Calculated properties

| Compound | System | Method | Mean electron mass [m_e] |
|---|---|---|---|
| M'-type LuO4Ta | (001) biaxial strain, ε = +3% | PBEsol | 2.33 |